Computed values

compound, space group, case, functional, maximum kinetic energy of any atom other than the PKA at a recoil energy of 32.6 eV [eV], maximum kinetic energy of any atom other than the PKA at a recoil energy of 35.7 eV [eV]
BN, F4̄3m, "recoil event initiated on the boron sublattice, PKA bonded to 4 N, 184-atom supercell, T = 0 K, recoil about 3° off [100] and 53° from the direction to a bonded neighbor, impact parameter 0.2 Å with the B atom 3.6 Å ahead", r2SCAN molecular dynamics, 6.8, 9.4